Within r2SCAN+rVV10, wz-AlN:Ca,Ti with 4.17% Ca and 4.17% Ti as percentages of all cation sites (no applied stress, one SQS realization with cell contents Al₄₄Ca₂Ti₂N₄₈) is found to have a static permittivity perpendicular to c (at fixed strain) of 8.30 and a static permittivity along c (at fixed strain) of 10.05. wz-AlN:Zn,Ti with 8.33% Zn and 8.33% Ti as percentages of all cation sites ((0001) thin film under +3% biaxial strain, one quasirandom Al₄₀Zn₄Ti₄N₄₈ supercell) was studied in r2SCAN+rVV10 (remark: not checked against measurements), where its static permittivity perpendicular to c (at fixed strain) equals 9.39 and its static permittivity along c (at fixed strain) equals 12.84. wz-Zn₀.₆₇Mg₀.₃₃O with Ce and compensating vacancies on 2.08% and 2.08% of the cation lattice sites, respectively (no applied stress, one SQS realization with cell contents Zn₃₀Mg₁₆CeO₄₈) was studied in PBEsol (remark: not checked against measurements), where its static permittivity perpendicular to c (at fixed strain) equals 9.10 and its static permittivity along c (at fixed strain) equals 9.77. Within LDA, wurtzite-structure AlN with 33.3% of its cation sites occupied by Lu ((0001) thin film under +1% biaxial strain, one quasirandom Al₃₂Lu₁₆N₄₈ supercell) (remark: not checked against measurements) is found to have a static permittivity perpendicular to c (at fixed strain) of 9.76 and a static permittivity along c (at fixed strain) of 13.35. Within PBEsol, wz-Al₀.₇₅Sc₀.₂₅N with Si and compensating vacancies on 6.25% and 2.08% of the cation lattice sites, respectively ((0001) thin film under -3% biaxial strain, one quasirandom Al₃₂Sc₁₂Si₃N₄₈ supercell) (remark: not checked against measurements) is found to have a static permittivity perpendicular to c (at fixed strain) of 9.63 and a static permittivity along c (at fixed strain) of 12.00. wurtzite-structure GaN with 25% of its cation sites occupied by Sc (no applied stress, one SQS realization with cell contents Ga₃₆Sc₁₂N₄₈) was studied in r2SCAN (remark: not checked against measurements), where its static permittivity perpendicular to c (at fixed strain) equals 10.46 and its static permittivity along c (at fixed strain) equals 12.57. wz-AlN:Ca,Si with 8.33% Ca and 8.33% Si as percentages of all cation sites ((0001) thin film under +2% biaxial strain, one quasirandom Al₄₀Ca₄Si₄N₄₈ supercell) was studied in LDA (remark: not checked against measurements), where its static permittivity perpendicular to c (at fixed strain) equals 9.12 and its static permittivity along c (at fixed strain) equals 10.80. wz-AlN:Mg,Hf with 16.7% Mg and 16.7% Hf as percentages of all cation sites ((0001) thin film under -1% biaxial strain, one quasirandom Al₃₂Mg₈Hf₈N₄₈ supercell) was studied in PBEsol (remark: not checked against measurements), where its static permittivity perpendicular to c (at fixed strain) equals 9.39 and its static permittivity along c (at fixed strain) equals 12.18. wz-GaN:Zn,Nb with 16.7% Zn and 8.33% Nb as percentages of all cation sites (no applied stress, one SQS realization with cell contents Ga₃₆Zn₈Nb₄N₄₈) was studied in HSE06 (remark: not checked against measurements), where its static permittivity perpendicular to c (at fixed strain) equals 10.59 and its static permittivity along c (at fixed strain) equals 12.06. Within r2SCAN+rVV10, wurtzite-structure Al₀.₇₅Sc₀.₂₅N with 8.33% of its cation sites occupied by Y ((0001) thin film under +2% biaxial strain, one quasirandom Al₃₂Sc₁₂Y₄N₄₈ supercell) (remark: not checked against measurements) is found to have a static permittivity perpendicular to c (at fixed strain) of 10.03 and a static permittivity along c (at fixed strain) of 14.84. Within r2SCAN+rVV10, wurtzite Al0.67Sc0.33N with Ge on 18.8% of the cation sites and compensating vacancies on 6.25% of the cation sites (stress-free, one quasi-random Al20Sc16Ge9N48 cell) is found to have a static permittivity perpendicular to c (at fixed strain) of 10.17 and a static permittivity along c (at fixed strain) of 15.62. wz-GaN:Zn,Ge with 4.17% Zn and 4.17% Ge as percentages of all cation sites (no applied stress, one SQS realization with cell contents Ga₄₄Zn₂Ge₂N₄₈) was studied in HSE06 (remark: not checked against measurements), where its static permittivity perpendicular to c (at fixed strain) equals 9.36 and its static permittivity along c (at fixed strain) equals 10.38.